{"formula": "Ga8InMg2", "sg": "#123", "xc": "r2SCAN", "zz component of the Mg electric-field-gradient tensor in its principal axis system [×10²¹ V/m²]": 0.02, "zz component of the In electric-field-gradient tensor in its principal axis system [×10²¹ V/m²]": -4.64, "ηQ(In)": 0.00, "In quadrupolar coupling constant CQ (absolute value) [MHz]": 86.5, "highest nuclear quadrupole resonance frequency of indium [MHz]": 14.4}
{"formula": "TiIBr2", "sg": "#38", "xc": "HSE06", "theoretical minimum direct energy gap [eV]": 2.32, "theoretical Eg^SOC [eV]": 2.29}